First-principles data

With HSE06 on r2SCAN geometries, we obtain for a Zn atom (with a share of the trapped electrons; neighbours O at 2.01 and 2.12 Å; nearest metal Zn at 2.44 Å; 1.78 Å from the defect) at an O vacancy (charge 0; the missing O was bonded to 1 Ga and 2 Zn; nearest metals Zn at 1.8 Å, Zn at 2.4 Å, Ga at 3.5 Å, Zn at 3.6 Å and Zn at 3.6 Å) in amorphous InGaZnO4 (remark: such values missed their lab check; a learned potential made the glass; it may ionize in a larger cell; includes a lasting rearrangement of the glass) a quadrupole coupling C_Q of ⁶⁷Zn of 36.1 MHz and a field-gradient asymmetry η of 0.76.
With HSE06 on r2SCAN geometries, we obtain for a Zn atom (bonded to 6 O; to 4 O without the defect; 2.48 Å from the defect) at interstitial H (charge +1; as a hydroxyl; nearest metals Ga at 2.3 Å, Zn at 2.5 Å, In at 2.6 Å, In at 2.9 Å and Ga at 2.9 Å) in amorphous In-Ga-Zn-O (In:Ga:Zn = 1:3:6) (remark: such values missed their lab check; a learned potential made the glass) a quadrupole coupling C_Q of ⁶⁷Zn of -27.9 MHz.